Simulation summary

GGA-PBE predicts that ZrTa6Se2S in P4/nmm has a formation energy per atom of -0.57 eV atom⁻¹. GGA-PBE gives GdScS3 in Pnma a crystal density of 4.57 g/cc, an E_compound − E_competing phases of 2 meV per atom and an energy of cohesion of 5.42 eV atom⁻¹. r²SCAN predicts that Cs4CaCr3Br12 in Im-3 has a CBM spin splitting of 2.12 eV. GGA-PBE predicts that Ru3Sn7 in Im-3m has a formation energy per atom of -0.18 eV atom⁻¹. r2SCAN+rVV10 predicts that gadolinium oxybromide in P4/nmm has a crystal density of 6.89 g/cc, an E_compound − E_competing phases of -133 meV per atom and an energy of cohesion of 6.09 eV atom⁻¹. r2SCAN+rVV10 gives HgIn2Te2 in R-3m a net magnetization of 0.00 μB per atom. GGA-PBE gives thallium dilead pentabromide in I4/mcm a crystal density of 6.29 g/cc, an E_compound − E_competing phases of 19 meV per atom and an energy of cohesion of 2.76 eV atom⁻¹. r²SCAN predicts that La2Co2O5 in I-42m has a formation energy per atom of -2.43 eV atom⁻¹. HSE predicts that ordered Bi2TeO8ICl in Cc has a computed band gap Eg of 4.34 eV. HSE gives ZrH4Si2O4 in P-4m2 a computed band gap Eg of 6.31 eV. r2SCAN+U gives Mn2F3 in P-3m1 a computed direct band gap of 2.08 eV. r2SCAN+rVV10 gives LiNbN2 in C2/c a formation energy per atom of -1.18 eV atom⁻¹.